Calculated properties

AlBaCaPt (space group R3m), potassium dopant on a barium site, 1 of 7 replaced
functional: PET-MAD-S 1.6 (machine-learned potential)
ΔE_sub: 0.72 eV

AgTi2 (space group I4/mmm), (100) face, 7.3 Å slab
functional: r²SCAN+D3(BJ)
electronic DOS in a window of about ±0.2 eV centered on the Fermi energy: 1.182 states/eV per atom

SrEuCa12 (space group R-3)
functional: PBEsol
calculated VBM–CBM gap: 0.00 eV

RbKIn2Sb2H2 (space group Pm)
functional: HSE06
alloy formation enthalpy from the R3m parent compounds KInSbH and RbInSbH: 0.452 meV atom⁻¹

Ba3O9Pb2Sc (space group P-3m1), cadmium dopant on a lead site, 1 of 4 replaced
functional: r²SCAN
unit-cell edge length a: 5.978 Å
c: 7.343 Å
relative change in mean atomic volume: -1.027 %

GeSc4Si3 (space group Cm)
functional: rMS-RPBEl
remark: doubtful: it includes the strain energy of another functional's geometry
ΔHf: -0.81 eV atom⁻¹

Bi2Sr6Zn (space group P-62m), (10-10) face, 15.3 Å slab
functional: LDA
E_vac − EF: 1.50 eV

BaLa2Mg3 (space group P4/mmm), (110) face, 11.3 Å slab
functional: r²SCAN
calculated VBM–CBM gap: 0.00 eV